| crystal | symmetry | method | Drude plasma energy (maximum over directions) [eV] | ratio of the largest to the intermediate principal plasma frequency |
|---|---|---|---|---|
| NdW<sub>6</sub>Se<sub>8</sub> | #148 | r2SCAN+rVV10 | 1.97 | 2.09 |